Simulation summary

Calculations on aluminum(III) oxide (R3̄c, no. 167) (corundum prototype, stretched to equal strain along both in-plane axes of (0001), perpendicular strain optimized) with DFT (r2SCAN) (remark: past the first instability in r2SCAN) yield a distance between the Al-O neighbours that the load stretches most (at 16% biaxial strain) of 2.098 Å, a distance between the Al-O neighbours that the load stretches most (at 18% biaxial strain) of 2.156 Å, a distance between the Al-O neighbours that the load stretches most (at 19.1% biaxial strain) of 2.188 Å, a distance between the Al-O neighbours that the load stretches most (at 19.6% biaxial strain) of 2.203 Å, a distance between the Al-O neighbours that the load stretches most (at 20% biaxial strain) of 2.216 Å and a distance between the Al-O neighbours that the load stretches most (at 20.5% biaxial strain) of 2.235 Å.